Calculated properties

Crystal  Space group  Case  Functional  Remark  Result
MgZn₆Ga₂  Immm  (010) surface, film thickness 7.4 Å  r2SCAN  -  density of states N(E) averaged over approximately EF ± 0.2 eV 0.360 states/eV per atom
Mo2C  Pnnm  (010) surface, 13.0 Å film  r2SCAN  -  density of states N(E) averaged over approximately EF ± 0.2 eV 0.621 states/eV per atom
CuAuSn  I4/mmm  (100) surface, film thickness 4.1 Å  r²SCAN+SOC  doubtful  density of states N(E) averaged over approximately EF ± 0.2 eV 0.392 states/eV per atom
MgPd₂As  Cmcm  (001) surface, film thickness 14.4 Å  LDA  -  density of states N(E) averaged over approximately EF ± 0.2 eV 0.423 states/eV per atom
CaRhSn2  Cmcm  (001) surface, 7.5 Å film  SCAN+rVV10  doubtful  density of states N(E) averaged over approximately EF ± 0.2 eV 0.452 states/eV per atom
Mo₂CoB₂  Immm  (100) surface, film thickness 9.4 Å  HSE06  -  density of states N(E) averaged over approximately EF ± 0.2 eV 0.341 states/eV per atom
YGe3  Cmcm  (100) surface, 4.0 Å film  r2SCAN  doubtful  density of states N(E) averaged over approximately EF ± 0.2 eV 0.501 states/eV per atom
RhCoCu₂Al₆  P3m1  (112̄0) surface, film thickness 6.1 Å  PBEsol  -  density of states N(E) averaged over approximately EF ± 0.2 eV 0.571 states/eV per atom
ZrCrAlC  P6̄m2  (112̄0) surface, film thickness 4.6 Å  r2SCAN  -  density of states N(E) averaged over approximately EF ± 0.2 eV 0.438 states/eV per atom; spin polarization near EF -2.34 %; maximum spin magnetic moment on a single atom 0.640 Bohr magnetons
Sc₄ZrRu₅  P4/mmm  (110) surface, film thickness 9.0 Å  PBEsol  -  density of states N(E) averaged over approximately EF ± 0.2 eV 1.006 states/eV per atom
Pd4Au3Al  I4/mmm  (100) surface, 4.1 Å film  r2SCAN  doubtful  density of states N(E) averaged over approximately EF ± 0.2 eV 0.252 states/eV per atom
NbMo₃  R3̄m  (0001) surface, film thickness 5.5 Å  r2SCAN  -  density of states N(E) averaged over approximately EF ± 0.2 eV 1.006 states/eV per atom
Sr₄Ag  I4/m  (001) surface, film thickness 8.1 Å  HSE06  doubtful  density of states N(E) averaged over approximately EF ± 0.2 eV 0.794 states/eV per atom
RhPd5  Cmmm  (010) surface, 11.6 Å film  optB88-vdW  -  density of states N(E) averaged over approximately EF ± 0.2 eV 2.046 states/eV per atom
Ru₅Pt₂  Immm  (010) surface, film thickness 5.7 Å  PBEsol  -  density of states N(E) averaged over approximately EF ± 0.2 eV 1.296 states/eV per atom
AuCu₂In₄  C2/m  -  LDA  -  density of states N(E) averaged over approximately EF ± 0.2 eV 0.356 states/eV per atom
Ag₃Zn₃Ga₂  C2/m  -  HSE06  -  density of states N(E) averaged over approximately EF ± 0.2 eV 0.233 states/eV per atom
Y₂Pt₆P  R3̄m  (101̄1) surface, film thickness 14.0 Å  r²SCAN+SOC  -  density of states N(E) averaged over approximately EF ± 0.2 eV 0.368 states/eV per atom
Nb₄SiBi₂  I4/mcm  (100) surface, film thickness 10.5 Å  rev-vdW-DF2  -  density of states N(E) averaged over approximately EF ± 0.2 eV 0.782 states/eV per atom
Co2GaGe2  P-3m1  (0001) surface, 9.4 Å film  LDA  -  density of states N(E) averaged over approximately EF ± 0.2 eV 0.533 states/eV per atom
ScZrPSe  R3m  -  PBEsol  -  density of states N(E) averaged over approximately EF ± 0.2 eV 0.291 states/eV per atom; Fermi-surface average of vF 3.292 10⁵ m/s; polycrystalline shear modulus in the Voigt-Reuss-Hill approximation 60.31 GPa; VRH-averaged elastic modulus E 152.7 GPa; c11 172.3 GPa; c12 63.00 GPa
NiCu₃Al  R3m  (112̄0) surface, film thickness 7.8 Å  r2SCAN  -  density of states N(E) averaged over approximately EF ± 0.2 eV 0.439 states/eV per atom; spin polarization near EF -16.45 %; maximum spin magnetic moment on a single atom 0.622 Bohr magnetons
Nb5Mo4Al  P4/mmm  (110) surface, 9.1 Å film  HSE06  -  density of states N(E) averaged over approximately EF ± 0.2 eV 0.606 states/eV per atom
TaAu  P4/mmm  -  HSE06  -  density of states N(E) averaged over approximately EF ± 0.2 eV 0.516 states/eV per atom; Fermi-surface average of vF 7.715 10⁵ m/s